Computed values

Task: estimate the PET-OMAD-S (machine-learned potential) result for WSi2 (Fm-3m).
Answer: energy per atom referenced to the MoSi2-type structure 821.0 meV per atom